Calculated properties

Within r²SCAN, Cl trapped at a vacancy in Au (space group Fm3̄m) (Cl at a site neighboring 12 Au) (remark: not checked against measurements; the small cell strains the interstitial, raising its energy) is found to have a binding energy Eb between the vacancy and the Cl interstitial (zero-point vibrations omitted, positive if binding is favourable) of 2.44 eV and an E_bind(Cl_i–vacancy) incl. ZPE (attraction positive) of 2.46 eV.

Within RPBE on rescaled r2SCAN geometries, Cl trapped at a vacancy of Mo in MoP (space group P6̄m2) (Cl adjacent to 2 Mo and 6 P) (remark: not checked against measurements) is found to have a binding energy Eb between the vacancy and the Cl interstitial (zero-point vibrations omitted, positive if binding is favourable) of 3.46 eV and a Cl–vacancy binding energy (relative to interstitial Cl, positive for attraction, with r2SCAN ZPE correction) of 3.48 eV.